Calculated properties

DFT-LDA run on OsRu3B8 (Amm2, no. 38) finished: density of states within about 0.4 eV of the Fermi level = 0.228 states/eV per atom
PBE+D3(BJ) run on Sb4SeTe5 (P2/m, no. 10), freestanding sheet, number of layers: 2 finished: ionization energy = 4.72 eV